Calculated properties

diamond-cubic germanium, H–vacancy defect pair (H(i)–V(Ge)), at the measured lattice, charge -2, spin 1/2, about Cs symmetry, nucleus: Ge with 4 Ge at 2.45 to 2.49 Å, 4.31 Å from the atom with the most spin, mean of 2 alike; HSE06 (remark: probably depends on the cell's size; sensitive to the k-mesh; the isotropic part lacks core polarization); ⁷³Ge A-tensor principal component with the smallest absolute value: -6.99 MHz; ⁷³Ge A-tensor principal component (second largest in magnitude): -7.29 MHz; principal ⁷³Ge HFCC of greatest magnitude: -13.6 MHz